Computed values

Calculations on Co4VTa (F-43m) with r2SCAN meta-GGA yield a highest magnetic moment on any atom of 1.50 Bohr magnetons, a magnetisation μ0M of 1.08 T, a Fermi-level spin polarization magnitude of 0.00 % and a FM stabilisation energy against the most favourable competing order of 54 meV per magnetic atom.
With r2SCAN meta-GGA, we obtain for ordered SnTe0.875Se0.125 (R3m) (temperature: 300) a relative weight of four-phonon processes in the scattering of heat-conducting phonons at 300 K (r2SCAN Boltzmann transport) of 20.0 % and a mean free path above which phonons carry half of the heat at 300 K (Boltzmann transport, r²SCAN) of 4.5 nm.
Calculations on PtRb3O4 (I4/mmm) with r²SCAN, with HSE06's ε∞ yield a highest phonon frequency at Γ with the non-analytical term correction of 695 cm⁻¹.
Calculations on YBiSe3 (R3m) with AMSET without the carriers' screening of phonons (r²SCAN's bands fitted to HSE06's, with spin-orbit coupling) yield a μh (AMSET, 900 K) of 7 cm2/V·s, a p-type PF_max (AMSET, 900 K) of 6.1 μW/(cm K²), a Seebeck coefficient calculated with AMSET at 900 K and a hole concentration of 10¹⁹ cm⁻³ of 402 μV/K, a figure of merit zT at 900 K and optimal hole doping, using an assumed value of κl of 0.40, an AMSET hole mobility along the second-best axis at 900 K of 7 cm2/V·s and a polar optical phonon scattering rate of holes in the pure crystal at 900 K of 362.6 per ps.
Calculations on SnCdCu2Te3S (Cm) with Boltzmann equation in r²SCAN+rVV10 yield a Wigner coherence term as a fraction of the total lattice thermal conductivity at 300 K (r2SCAN, Boltzmann transport) of 1.82 %, a max-to-min anisotropy ratio of the phonon thermal conductivity at 300 K from r²SCAN BTE calculations of 1.34, a minimum over directions of the lattice thermal conductivity κl at 300 K from r2SCAN Boltzmann transport of 3.30 W/m-K, an average phonon broadening relative to mode frequency at 300 K from the BTE with the r2SCAN functional of 2.14 % and a r²SCAN+rVV10 κl,avg at T = 300 K of 3.93 W/m-K.
Calculations on HgTeSe2 (P21) with HSE06+D3 yield a calculated Eg of 1.5 eV.
With r²SCAN+rVV10, we obtain for Nb8Ru (Fmmm) an enthalpy of formation of -0.1 eV atom⁻¹.
With HSE06 hybrid DFT, we obtain for orthorhombic AlAgO2 a lattice contribution to the thermal conductivity at 300 K, maximum over all directions (Boltzmann transport, HSE06) of 2.35 W/m-K.
With r2SCAN meta-GGA, we obtain for M-fergusonite NbLuO4 a maximum directional lattice thermal conductivity at 300 K from the Boltzmann transport equation with r2SCAN of 5.52 W/m-K and an increase in κL from natural abundance to isotopically pure at 300 K in r2SCAN of 0.04 %.
Calculations on AlPa3 (I4/mmm) with the Boltzmann equation for a metal (r²SCAN, scaled by Ziman's formula, with PBEsol's spin-orbit correction) yield a phonon-limited resistivity at 77 K from the Ziman formula (r2SCAN, including any spin-orbit correction) of 5.51 μΩ·cm.
With HSE06 hybrid DFT, we obtain for Sr4Nb2O9 (P21/c) a static dielectric constant of 38.
With r²SCAN with the coupling to phonons, we obtain for Zr2Hf2N3 (C2/m) an electronic heat capacity coefficient γel (r2SCAN functional) of 8.64 mJ/(mol K²).
With r2SCAN meta-GGA, we obtain for a (100) slab of InPtGe (F-43m) a work function of 4.6 eV.
Calculations on Sn2Ni2NbY (R3m) (temperature: 300, mass of: Y, mass: 45.0) with Boltzmann equation in r²SCAN, with Y's mass set to 45 yield an average lattice thermal conductivity at 300 K (BTE, r2SCAN) with the atomic mass of one element changed of 8.16 W/m-K, a r2SCAN Boltzmann-transport lattice thermal conductivity κl along the best-conducting direction at 300 K after mass substitution on one element of 8.95 W/m-K, a r2SCAN BTE phonon thermal conductivity κph in the direction of poorest heat conduction at 300 K, with one element assigned a different mass of 6.60 W/m-K, a lattice thermal conductivity anisotropy κ_max/κ_min at 300 K with one element's mass changed (BTE, r2SCAN) of 1.36, an orientationally averaged lattice thermal conductivity κl at 300 K with monoisotopic elements and mass substitution on one species (Peierls–Boltzmann equation, r2SCAN) of 8.37 W/m-K and a r²SCAN BTE mode-averaged phonon linewidth normalized by frequency at 300 K with mass substitution on one element of 0.74 %.
Calculations on ordered Mg0.25Zn0.75Te (I-42m) with strained cells' stresses (r²SCAN+rVV10) yield a longitudinal elastic constant supplied to AMSET of 76 GPa.
With r²SCAN+rVV10, we obtain for In3LiSb2Te2 (P-4m2) a magnetization M of 0.0 μB/atom.
Calculations on ordered Ta0.5Nb0.5 (Cmmm) with r2SCAN meta-GGA yield a magnetization M of 0.0 μB/atom.
Calculations on Pr2Cd5 (Ibam) with r2SCAN meta-GGA (remark: 4f moments left out) yield a magnetization M of 0.0 μB/atom.
Calculations on InSc2O (P63/mmc) (temperature: 300, mass of: O, mass: 45.0) with Boltzmann equation in r²SCAN, with O's mass set to 45 (remark: without scattering by electrons; metallic, and in good metals electrons carry most of the heat; the lattice part leaves out scattering by electrons, so may be too high) yield a b-direction κph at 300 K from the Peierls–Boltzmann equation at the r²SCAN level, with one element assigned a different atomic mass of 10.94 W/m-K and a c-axis lattice thermal conductivity at 300 K from the Boltzmann transport equation in r2SCAN with the atomic mass of one element altered of 6.21 W/m-K.
Calculations on SnMgP2 (I-42d) with AMSET without the carriers' screening of phonons (r²SCAN's bands fitted to HSE06's, with spin-orbit coupling) yield a μh (AMSET, 900 K) of 15 cm2/V·s, a p-type PF_max (AMSET, 900 K) of 30.3 μW/(cm K²), a Seebeck coefficient calculated with AMSET at 900 K and a hole concentration of 10¹⁹ cm⁻³ of 511 μV/K, a figure of merit zT at 900 K and optimal hole doping, using an assumed value of κl of 1.38, an AMSET hole mobility along the second-best axis at 900 K of 15 cm2/V·s and a polar optical phonon scattering rate of holes in the pure crystal at 900 K of 127.5 per ps.
Calculations on Zn3Te2Se (Cc) with r2SCAN meta-GGA yield a r2SCAN electron-phonon coupling constant λ at a doping of 0.1 holes per atom of 0.31, a r2SCAN logarithmically averaged phonon energy ħω_log at a doping of 0.1 holes per atom of 9.8 meV, an anisotropic Tc at a doping of 0.1 holes per atom (r2SCAN) of 0.0 K and a r2SCAN superconducting transition temperature at a doping of 0.1 holes per atom of 0.0 K.
Calculations on HgAg4I6 (Cc) with HSE06 hybrid DFT yield a calculated Eg of 1.8 eV.
With r2SCAN meta-GGA, we obtain for NiSr2Si3 (P-62m) a density ρ of 4.00 g/cm^3, an energy relative to competing phases of 39 meV atom⁻¹, a cohesive energy of 4.23 eV atom⁻¹ and a D(EF) of 0.41 per eV per atom.
With r2SCAN meta-GGA, we obtain for Cr2MgSe4 (Fd-3m) a mean free path above which phonons carry half of the heat at 300 K (Boltzmann transport, r²SCAN) of 133.8 nm and a relative weight of four-phonon processes in the scattering of heat-conducting phonons at 300 K (r2SCAN Boltzmann transport) of 5.5 %.